According to PBEsol, beta-BiFeO3 (Pnma) (remark: not the ground state) has a density of states within about 0.4 eV of the Fermi level of 0.624 states/eV per atom, a spin polarisation near the Fermi level of -56.00 % and a largest spin moment on one atom of 2.850 μB. In experiments on BiFeO3 (R3c), the ordered moment is 3.8 μB (for Fe, approximate).
According to PBEsol, a neutral N interstitial in Pd9Au2Ag (P4/mmm) (24-atom cell) has a density of states within about 0.4 eV of the Fermi level of 1.064 states/eV per atom.
At the r²SCAN+SOC level, In6GaBi (P4/mmm) shows a density of states within about 0.4 eV of the Fermi level of 0.436 states/eV per atom.
At the HSE06 level, a neutral tantalum-on-vanadium antisite defect (site 2 of 2) in VHfTaC₃ (P3m1, #156) (48-atom host supercell) shows a density of states within about 0.4 eV of the Fermi level of 0.247 states/eV per atom.